First-principles data

Compound; Space group; System; Functional; Result
Pd1 Pt1 Sr2; #160; in the Sr2PdCu lattice; HSE06; "electronic density of states near the Fermi level (within about 0.2 eV) 0.555 states/eV per atom; average Fermi velocity 2.829 10⁵ m/s"
L12 VRh3; -; -; HSE06; "electronic density of states near the Fermi level (within about 0.2 eV) 0.393 states/eV per atom; average Fermi velocity 6.317 10⁵ m/s"
Ni1 Ta2 Ti3; #166; -; mBEEF; electronic density of states near the Fermi level (within about 0.2 eV) 1.004 states/eV per atom
Pd2 Sc1 Y1; #225; -; SCAN; "electronic density of states near the Fermi level (within about 0.2 eV) 0.574 states/eV per atom; average Fermi velocity 7.044 10⁵ m/s"
Lu3Al; Pm-3m; -; HSE12s; "electronic density of states near the Fermi level (within about 0.2 eV) 0.675 states/eV per atom; average Fermi velocity 4.987 10⁵ m/s"
Al1 Rh2 Si1; #123; -; LDA+SOC; "electronic density of states near the Fermi level (within about 0.2 eV) 0.336 states/eV per atom; average Fermi velocity 5.660 10⁵ m/s"
Bi1 Lu2 Te1; #166; -; WC; "electronic density of states near the Fermi level (within about 0.2 eV) 0.400 states/eV per atom; average Fermi velocity 6.468 10⁵ m/s"
Zr2SiN; R-3m; -; LDA; "electronic density of states near the Fermi level (within about 0.2 eV) 0.462 states/eV per atom; average Fermi velocity 5.572 10⁵ m/s; arithmetic mean of the Voigt and Reuss shear moduli 53.93 GPa; Young's modulus (Voigt–Reuss–Hill average) 146.7 GPa; elastic stiffness constant C11 242.3 GPa; elastic stiffness constant C12 120.3 GPa"
Cu1 La1 Y1 Zn1; #216; in the LaYAgZn lattice; AM05; "electronic density of states near the Fermi level (within about 0.2 eV) 1.011 states/eV per atom; average Fermi velocity 3.089 10⁵ m/s"
YCoBN; P4/nmm; -; r²SCAN+rVV10; electronic density of states near the Fermi level (within about 0.2 eV) 0.245 states/eV per atom
Cu2 Ti1 Zr1; #99; -; r2SCAN; "electronic density of states near the Fermi level (within about 0.2 eV) 0.614 states/eV per atom; average Fermi velocity 4.118 10⁵ m/s"
C4 Ge1 Si3 Zr2; #160; pressure: 6 GPa; HSE06; electronic density of states near the Fermi level (within about 0.2 eV) 0.245 states/eV per atom
Hf1 Ir2 Zn1; #225; -; rVV10; electronic density of states near the Fermi level (within about 0.2 eV) 0.145 states/eV per atom
Ca1 Mg3; #139; -; optPBE-vdW; electronic density of states near the Fermi level (within about 0.2 eV) 0.628 states/eV per atom
TaCu2Al; P4/mmm; on the lattice of TaRh2Al; LDA; electronic density of states near the Fermi level (within about 0.2 eV) 0.524 states/eV per atom
F6 Fe1 V1; #148; -; PBEsol; "electronic density of states near the Fermi level (within about 0.2 eV) 0.615 states/eV per atom; degree of spin polarisation around E_F -100 %; maximum local spin moment 3.764 μ_B"